Calculated properties

With PBE+D3, we obtain for Si2CGe(110) surface in Pmc21, orthorhombic (6.0 Å thick) (remark: doubtful: it includes the strain energy of another functional's geometry) a surface energy σ of 1.07 J/m2.

With RPBE, we obtain for Ca4ZnO5(110) surface in I4/m, tetragonal (15.9 Å thick) (remark: doubtful: it includes the strain energy of another functional's geometry) a surface energy σ of 1.12 J/m2.

Calculations on ScGaAl2N4(110) surface in P4mm, tetragonal (4.3 Å thick) with GGA-PBE yield a surface energy σ of 0.96 J/m2.

Calculations on AlB2-type CrB2(11-20) surface in P6/mmm, hexagonal (5.9 Å thick) with GGA-PBEsol yield a surface energy σ of 2.76 J/m2.